DFT results

[r2SCAN+rVV10] hydroxylated α-cristobalite SiO₂(101) (single silanols, 4.9 OH/nm²), band of the O-H stretch of weakly hydrogen-bonded OH bonded to Si (the higher in wavenumber of 2 such; 2 modes per cell) at the reacting site before the step O-H* + Mo(NtBu)2(NMe2)2 → O-Mo(NtBu)2(NMe2)* + HNMe2, supercell cross-section 1.6 nm² (remark: not checked against measurements): infrared intensity (per cell, field normal to the surface) = 7.8 km/mol